{"compound": "trigonal Rh3CuH", "space_group": "P-3m1", "method": "r2SCAN", "ρ_calc [g/cc]": 11.12, "decomposition energy (negative if stable) [meV per atom]": 79, "E_coh per atom [eV per atom]": 4.44, "DOS(E_F) [per eV per atom]": 1.06}